DFT results

## ScTi2N3 (space group Immm)
DFT-r2SCAN results
unscreened plasma frequency ω_p from the r²SCAN functional: 6.08 eV
ρ(300 K) for 8 nm × 8 nm wire from r2SCAN: 25.3 μΩ·cm
phonon-limited resistivity at 77 K from the Ziman formula (r2SCAN): 1.28 μΩ·cm
τ_Drude (300 K, r2SCAN): 6.9 fs
temperature coefficient of resistivity (TCR) due to electron-phonon scattering at 300 K, calculated with r2SCAN: 0.454 % per K
maximum-to-minimum directional resistivity ratio from the r²SCAN functional: 1.30

## As1 Te3 Y4 (space group Cmmm, No. 65)
Meep, on r2SCAN+rVV10 results
photomask dense-line image contrast: 94.6 %
mask's best-focus shift between two pitches: 6.4 nm

## Cd2 Mg1 Te3 (space group Imm2, No. 44)
DFT-HSE06 results
calculated energy band gap: 2.12 eV

## double perovskite Ca2ScSbO6, (001) facet
DFT-r2SCAN results
surface formation energy: 1.39 J m⁻²

## CaAg2Al3 (space group P6/mmm)
DFT-r2SCAN results
total magnetic moment per atom: 0.00 Bohr magnetons per atom

## La1 S3 Sb1 (space group Pnma, No. 62)
DFT-HSE06 results
calculated energy band gap: 1.82 eV

## cubic antiperovskite Mg3SbN
r2SCAN+rVV10 results
average volume per atom: 16.3 A^3/atom

## Hf1 O6 Ti2 (space group P4_2/mnm, No. 136)
DFT-r2SCAN results
total magnetic moment per atom: 0.00 Bohr magnetons per atom

## Sc2 Sn1 Te4 (space group R-3m, No. 166)
HSE06 with spin-orbit coupling results
HSE06 band gap including spin–orbit coupling: 0.56 eV
signed inversion gap at the HSE06 level (positive if normal, negative if inverted): 0.97 eV
topologically nontrivial band gap calculated with HSE06: 0.00 eV

## Ga1 La1 Te2 (space group P2_1/m, No. 11)
HSEsol results
total magnetic moment per atom: 0.00 Bohr magnetons per atom

## Ba2 Co1 F14 Mg1 V2 (space group C2/c, No. 15)
r2SCAN+U results
Debye-averaged speed of sound: 2.60 km/s
maximum sound velocity over all directions: 5.43 km/s
minimum sound velocity over all directions: 1.86 km/s
polycrystalline specific acoustic impedance ρv_L: 21.6 MRayl
minimum lattice thermal conductivity at 300 K (Cahill model): 0.85 W/(m K)

## Al1 Sn2 Zr5 (space group I4/mcm, No. 140), (001) facet
DFT-PBEsol results
WF: 3.73 eV

## Ag6 Cl12 Mo1 (space group R-3, No. 148)
DFT-r2SCAN results
remark: the magnetic order is undecided
total magnetic moment per atom: 0.00 Bohr magnetons per atom

## Er1 Fe6 Ge6 (space group P6/mmm, No. 191), (0001) facet
DFT-r2SCAN results
WF: 5.15 eV

## Bi2 O5 S1 (space group P1, No. 1)
r2SCANh results
total magnetic moment per atom: 0.00 Bohr magnetons per atom

## Cr1 Se4 Ti2 (space group C2/m, No. 12)
DFT-r2SCAN results
crystal density: 5.41 g/cc
energy relative to the most stable decomposition products: -1 meV atom⁻¹
cohesive energy E_c: 4.47 eV atom⁻¹
N(E_F): 0.24 per eV per atom